Simulation summary

When one impact of a neutral 25 eV Ar atom on Si(111), with one CH3 on each top Si atom (incident along the normal, on a line that passes 1.03 Å from H 2.3 Å above the top and 1.30 Å from H 2.3 Å above the top, slab at 0 K) is calculated with r2SCAN+rVV10 on r2SCAN geometries (remark: not checked against measurements; a longer run might end differently; one trajectory, not a mean), the lasting energy change of the relaxed slab holding the Ar and whatever left it, at rest, relative to the untouched slab and the free projectile is 6.60 eV.
We ran RPBE on r2SCAN geometries on a tantalum substitutional on silicon in niobium disilicide [P6222, no. 180] (rich limits set by the pure elements or spontaneous vacancies, ignoring other compounds) (remark: not checked against measurements) and found that its Ta impurity formation energy in the Nb-rich limit, referenced to bulk Ta is 1.14 eV and its Ta impurity formation energy in the Si-rich limit, referenced to bulk Ta is 1.93 eV.
When an O atom (bonded to 1 In, 1 Ga and 2 Zn; 2.48 Å from the defect) at an O vacancy with one H 2.7 Å away (charge -1; as H on metal; the missing O was bonded to 1 In and 2 Zn; the metals nearest to the vacant site are Zn at 1.2 Å, Zn at 1.8 Å, In at 2.3 Å, Ga at 2.9 Å and Ga at 2.9 Å) in InGaZnO4 in the amorphous phase is calculated with HSE06 on r2SCAN geometries (remark: such values missed their lab check; a learned potential made the glass; metals trap two of the electrons, and in HSE06 such forms are almost never as stable as charge +1), the ¹⁷O C_Q is -3.23 MHz.
We ran RPBE on r2SCAN geometries on an indium substitutional on nitrogen in TiTaN2 [I41/amd, no. 141] (an ordered alloy) (remark: not checked against measurements) and found that its heat of solution of indium (references: bulk In, N2) is 9.99 eV.
When the reaction Ir(hfac)(CO)2(g) + 15/4 O2(g) → Ir(s) + 3 CF2O(g) + 4 CO2(g) + 1/2 H2O(g) (hfac: hexafluoroacetylacetonate) is calculated with ωB97M-V with measured sublimation enthalpies (remark: this method missed its lab check), the enthalpy change of the reaction at 298 K is -16.71 eV.
We ran rev-vdW-DF2 on CH3CH2I* dissociation into C2H5* + I* on the Mo(110) surface at an acac coverage of 2.3 nm⁻² (1.75 nm² cell, acac: acetylacetonate) (remark: this method missed its lab check on clean surfaces' barriers; the layer has a lower arrangement that the search missed; any barrier to entering the layer is left out) and found that its transition-state energy referenced to the vapor-phase reactant is -0.29 eV.
When vacancy-assisted rhodium migration in cobalt disilicide [Fm-3m, no. 225] (on Co's site, paired with a vacancy of Co, rich limits set by the pure elements or spontaneous vacancies, ignoring other compounds) is calculated with DFT-r2SCAN (remark: this method missed its lab check; an upper bound; diffusion in real samples may be far faster), the activation energy of diffusion with equilibrium vacancies, Co-rich is 4.51 eV and the activation energy of diffusion with equilibrium vacancies, Si-rich is 3.28 eV.
We ran DFT-r2SCAN on a Ga atom (bonded to 5 O; 3.57 Å from the defect) at two interstitial H from a split H2 (charge 0; as one H on metal and a hydroxyl; the metals nearest to either H are Ga at 1.6 Å, Ga at 2.4 Å, Ga at 2.5 Å, Zn at 2.8 Å and Ga at 3.0 Å) in a-GaZnO (Ga:Zn = 5:1) (remark: not checked against measurements; a learned potential made the glass; with the core hole its sign may differ) and found that its initial-state ΔBE(Ga 1s) vs. the Ga mean in the defect-free film is -0.20 eV and its initial-state Ga 1s core-level shift (CLS) from the same atom's binding energy in the pristine structure is -0.26 eV.
When hydroxylated m-ZrO2(001) (7.5 bridging OH/nm²) after adsorption of 7.5 HF/nm² (1.07 nm² cell) is calculated with r2SCAN+rVV10 (remark: a rebuilt layer, which a real surface needn't reach; from a provisional projection), the average ICOHP of the H-O bonds for added H coordinated to 1 O is -9.21 eV and the ICOBI_avg (H–O) for added H with 1 H–O bonds is 0.74.
We ran binary-encounter-Bethe (BEB) theory on G0W0 levels//ωB97X-D3(BJ) on gaseous GeMe3(SiMe3) (name: trimethyl(trimethylsilyl)germane) (remark: not checked against measurements) and found that its electron energy at which the ionization cross section peaks is 66 eV.
When CuF(CF3COCHCOCF3) + e⁻ → CuF + [CF3COCHCOCF3]⁺ (rearranged) + 2 e⁻, gas phase (hfac: hexafluoroacetylacetonato) is calculated with ωB97M-V//ωB97X-D3(BJ) (remark: not checked against measurements), the thermochemical onset at 0 K is 13.17 eV.
We ran r2SCAN+rVV10 on the band of the Hf-O stretch of OH bonded to two Hf (one mode per cell) at the reacting site before the step O-H* + O-MoO2Cl* → (O)2MoO2* + HCl (earlier: MoO2Cl2 binds at O-H and loses Cl as HCl) on hydroxylated monoclinic HfO2(-111), with 2.3 terminal OH and 2.3 bridging OH per nm² (1.3 nm² cell) (remark: such values missed their lab check in r2SCAN+rVV10; other bonds also changed, which the equation doesn't show; less sure, as it couples to atoms that were held) and found that its vibrational frequency in the harmonic approximation is 502 cm⁻¹.
We ran DFT (LDA) on SnS-structured monolayer SiS (in a form that is relaxed from a start with the two planes slid opposite ways, and the metals close together between the chalcogens, on the polar form's lattice) (remark: not checked against measurements; the gap closes away from the polar form, so it's sensitive to the k-mesh; the gap closes, so it's sensitive to the k-mesh) and found that its energy relative to the polar phase is -723.14 meV per 4-atom cell.
When the reaction Ga-O + HCl → Ga-Cl + H-O of one molecule with one Ga-O bond in Ga2O3 glass (at one 1.79 Å bond picked for a low transition state and for a low product, with the attacked Ga bonded to 4 O, and the leaving O to 2 Ga at an angle of 103° to the bond) is calculated with r2SCAN on r2SCAN+rVV10 geometries (remark: the same calculation in r2SCAN+rVV10 missed its lab check on reaction energies; a learned potential made the glass; other bonds change too; the search is unsure in glasses with a metal; the molecule falls apart with no barrier; the attacked bond doesn't fully break), the ΔE_rxn (vs. free molecule + empty glass, negative = favourable) is -1.30 eV.
When an O atom (neighbours Ga at 1.81 Å (which has 4 O), Zn at 1.89 Å (4 O), Zn at 1.98 Å (5 O)) in amorphous mixed oxide of indium, gallium and zinc in the atomic proportions 1:4:1 (defect-free, quenched sample 5) is calculated with LAK ΔSCF on r2SCAN geometries (remark: not checked against measurements; a learned potential made the glass), the O 1s core-level shift (CLS) from the mean O binding energy in the pristine film is -0.37 eV.
We ran DFT-PBEsol on the band of the symmetric C-H stretch of CH3 bonded to Si (3 modes per cell) at the reacting site after the step O-H* + SiMe3(NMe2) → O-SiMe3* + HNMe2 on Si0.5Ge0.5(100), with OH on each dimer's Si and H on its Ge, on alternate sides of the row (1.2 nm² cell) (remark: one random arrangement of the alloy; the product may have lower forms) and found that its intensity-weighted mean harmonic frequency is 2930 cm⁻¹.